3-layer stack of α-In2Se3-type In2S3 (fourfold side down) in AbBcA BcCaB CaAbC stacking, stacking listed bottom to top, anions in uppercase by optB86b-vdW (remark: not checked against measurements; rough, as the gap is nearly or fully closed) -> valence band maximum with respect to the top-surface vacuum level -7.160 eV, conduction band minimum relative to the top vacuum level -7.204 eV
SiMe3Cl adsorbed on AlN(10-10), with one OH on each top Al and one H on each top N, molecularly adsorbed at 1.08 per nm² by ωB97M-V//r²SCAN+rVV10 (remark: not checked against measurements; the surface is metastable, as it has a lower form) -> electronic adsorption energy ΔE_ads, exothermic negative -0.51 eV